Computed values

compound  symmetry  case  method  remark  result
amorphous In-Ga-Zn oxide (In:Ga:Zn = 10:1:1)  -  In atom (bonded to 6 O; 3.74 Å from the defect) at an O vacancy holding one H (charge -1; as H on metal; the missing O was bonded to 4 In; nearest metals In at 1.7 Å, In at 1.9 Å, In at 2.6 Å, In at 2.6 Å and In at 4.0 Å)  DFT (r2SCAN)  not checked against measurements; a learned potential made the glass; it may ionize in a larger cell; metals trap two of the electrons, and in HSE06 such forms are almost never as stable as charge +1; without the cell's charged background, about 0.2 eV higher per unit of positive charge; with the core hole its sign may differ  initial-state In 1s binding energy relative to the average for indium in the defect-free film -0.23 eV; ΔEB(In 1s, initial state) with respect to the same site in the defect-free cell 0.11 eV
COOH on Ru(10-15) in the presence of preadsorbed Cp (1.8 × 10¹⁴ cm⁻²)  -  1.69 nm² of surface per periodic cell  RPBE//rev-vdW-DF2  the same calculation in rev-vdW-DF2 missed its lab check on clean surfaces; the clean surface's cell may differ in width  adsorption energy penalty vs. the clean surface (positive = weaker binding) 0.08 eV
clean wurtzite ZnO(10-10)  -  ordered monolayer of the thiol C2H6S (R-SH → RS* + H*, R = ethyl, H* on a surface anion)  optB88-vdW on rev-vdW-DF2 geometries  this kind of calculation missed its lab check  packing density with the lowest energy per molecule among 2.98, 3.98 and 4.47 2.98 molecules/nm²
S at the coincidence-site interface formed by Ir(111) and wurtzite-type AlN(000-1) with N termination  -  one solute atom per 0.77 nm², with AlN strained 1% and 1% to fit a 4:3 surface-cell match at 30° rotation  RPBE  the same calculation in r2SCAN missed its lab check; an idealized interface, with no sites tried inside the AlN; the fracture surfaces are metastable; includes a transfer of charge that parted faces wouldn't have  ΔW_sep per solute atom (Rice-Wang), solute on the AlN fracture surface, negative for embrittlement -1.67 eV
AlTa2C  P63/mmc, hexagonal  Be interstitial migration  DFT (r2SCAN)  -  μ(Be) at the transition state 0 μB; defect relaxation volume in the saddle-point configuration 6.6 Å3; closest Be-Al contact in the saddle-point configuration 2.19 angstrom; closest Be-Ta contact in the saddle-point configuration 2.52 angstrom
zinc-blende boron arsenide  -  diffusion of the Zr_B-Va_B complex, path: the lowest for long-range travel, charge -2  DFT (PBEsol)  a rival form or path lies close; not checked against measurements  lowest principal component of the activation elastic dipole tensor, transition state minus the orientation average of the ground state (positive if the crystal expands) -19.1 eV; ΔP2 (ΔP1 ≤ ΔP2 ≤ ΔP3), principal values of the saddle-point elastic dipole minus the orientation-averaged ground-state dipole, positive = expansive 0.5 eV; largest eigenvalue of ΔPij = Pij(saddle) − ⟨Pij(ground state)⟩ averaged over orientations (positive for lattice expansion) 16.0 eV
silicon-I  -  Va_Si-Sb_Si complex, most favourable atomic arrangement for each defect charge  DFT (r2SCAN)  the spin is unsure  charge-state -1 relaxation volume, Fermi level pinned to the valence band edge -10.9 Å3; relaxation volume at charge -1, Fermi level at the bottom of the conduction band -8.1 Å3; ∂E^f/∂ε_biax, (001) plane, tensile ε > 0, q = -1, EF = VBM 84 meV/%; dE_f/dε for uniaxial stress ∥ [110] (ε > 0 in tension, q = -1, EF = E_VBM, min. over orientations) -41 meV/%; max ∂E_form/∂ε for [110] uniaxial stress, tension positive, maximum taken over orientations, charge state q = -1, εF = VBM 119 meV/%
ordered Mg0.5Zn0.5O  Pmc21, orthorhombic  Ru_Mg, alloy with an ordered atomic arrangement  DFT (r2SCAN)  -  d_min(Ru–O), q = 0 2.05 angstrom; off-centre displacement of the Ru atom at charge 0 0.33 angstrom
TaN  P-6m2  (10-11) surface, WC-type structure, 17.2 Å slab, relaxed in the 1×1 cell, cut between atomic planes 1.59 Å apart, with Ta outermost on one side and N on the other, on the side cut with Ta outermost, for the N atom 0.31 Å below the outermost atom  DFT (r2SCAN)  r2SCAN probably overstates the clean faces' magnetism  outward relaxation relative to the bulk-terminated position -0.05 angstrom; lateral atomic relaxation from the bulk-truncated position 0.04 angstrom; partial charge from Bader analysis -1.63 e; minimum N-Ta distance 2.182 angstrom; atomic moment μat 0.02 μB
amorphous indium gallium oxide with an atomic In:Ga ratio of 1:5  -  O atom (bonded to 1 In and 2 Ga; 3.22 Å from the defect) at interstitial H (charge -1; as a hydroxyl; nearest metals Ga at 2.5 Å, Ga at 2.5 Å, Ga at 2.6 Å, Ga at 2.6 Å and Ga at 2.9 Å)  LAK on r2SCAN geometries  such values missed their lab check; a learned potential made the glass; metals trap two of the electrons, and in HSE06 such forms are almost never as stable as charge +1; includes a lasting rearrangement of the glass  ¹⁷O C_Q 4.43 MHz
amorphous InGaZnO4 of low density (4.75 g/cm³)  -  O atom (bonded to 2 In, 1 Ga and 1 Zn; 3.48 Å from the defect) at interstitial H (charge +1; as a hydroxyl; nearest metals Ga at 2.4 Å, Zn at 2.6 Å, In at 2.7 Å, Ga at 3.2 Å and Zn at 3.3 Å)  DFT (r2SCAN)  such values missed their lab check; a learned potential made the glass; includes a lasting rearrangement of the glass  ¹⁷O C_Q -2.26 MHz; ηQ 0.86
hexagonal gallium nitride  -  B_Ga  DD-RSH-CAM  -  trap level Et − Ev (0/1+) 0.75 eV; trap depth Ec − Et (0/1+) 2.89 eV
formation of Cu(CH3N(CH3)CH2C(CH3)O)(dmap) and H2 from Cu(dmap)2 and atomic hydrogen by gas-phase abstraction  -  dmap: 1-dimethylamino-2-propoxide  ωB97X-D3(BJ)  -  Hirshfeld partial charge on the Cu atom of the first product 0.27 e; d(H–H) of the new bond in the second product 0.76 angstrom; second-product Mayer bond order for the new H-H bond 1.00
zinc-blende ZnTe  -  H_i, charge state -1, C_2v symmetry  DFT (r2SCAN)  -  mean bond length d_H–Zn from the defect H to its 2 nearest Zn atoms (64-atom host supercell, 1×1×1 k-mesh) 1.721 angstrom; net integrated spin magnetization 0 μB
(110) surface of tungsten with a 2×1 superstructure of oxygen in threefold hollows at half-monolayer coverage  -  surface O atom (bonded to 3 W, and to Si of the adsorbate; 0.3 Å above the adsorbate-free surface's top heavy atom) beside the adsorbed product of the step SiMe3(NMe2) → SiMe3* + NMe2*, areal coverage of 0.88 per square nanometer  r2SCAN on r2SCAN+rVV10 geometries  the product may have lower forms  initial-state Bader charge of O (no core hole) -1.44 e; Bader charge of O with the core hole (hole charge included) -0.92 e
amorphous Ga2O3  -  O vacancy holding one H (charge 0; with one electron trapped on metals)  HSE06 on r2SCAN geometries  not checked against measurements; a learned potential made the glass; such forms are almost never the stable ones; some sites may ionize in a larger cell  average overall EPR linewidth (standard deviation) from In, Ga and H hyperfine interactions for 33 sites 123.9 mT; smallest overall electron spin resonance rms line width due to In, Ga and H hyperfine structure among 33 sites 41.4 mT; standard deviation σ of the entire electron paramagnetic resonance spectrum due to indium, gallium and hydrogen hyperfine splittings, largest of 33 sites 200.6 mT; site-to-site scatter (1σ, 33 sites) in the standard deviation of the entire EPR pattern arising from In, Ga and H hyperfine interactions 44.6 mT